First-principles data

Task: estimate the r2SCAN and r2SCAN+rVV10 result for wurtzite CuI (P63mc) (remark: signs depend on the cell's orientation).
Answer: r33 Pockels coefficient -1.24 pm/V, r13 Pockels coefficient 0.44 pm/V and r51 Pockels coefficient 0.38 pm/V